Simulation summary

## OH-covered a-SiO2 with 4.1 OH nm⁻², reaction O-H* + O-InMe2* → (O)2InMe* + CH4 (later ligand exchange; following O-H* + InMe3 → O-InMe2* + CH4; the grafted In is bonded to one O of the surface), 1.45 nm² supercell
HSE06-D3(BJ)//r2SCAN+rVV10 results
remark: not checked against measurements; one patch of a glass that a learned potential made
reaction energy (to the separated products): -0.04 eV
reaction energy (to the adsorbed products, before desorption): 0.11 eV